According to PBE+D3(BJ), a two-dimensional (2D) nanosheet of monoclinic TiHfS$_4$ (P2/m, monoclinic) (layer number N = 1) has a mean distance to the closest neighbouring atom of 2.455 Å, a thickness t measured between outermost atomic centres of 2.919 Å, a unit cell dimension a of 3.503 Å and a lattice constant b of 6.057 Å.